DFT results

HfRh$_4$Sc$_3$ (R$\bar{3}$m, no. 166); r²SCAN; formation energy -1.04 eV per atom
C$_{10}$H$_{18}$N$_4$O$_3$ (Cmcm, no. 63); r2SCAN+rVV10; formation energy -0.27 eV per atom
C30H24CoN4O8 (P-1); r2SCAN+rVV10; formation energy -0.28 eV per atom
HfVB3 (Cmcm); r²SCAN; formation energy -0.92 eV per atom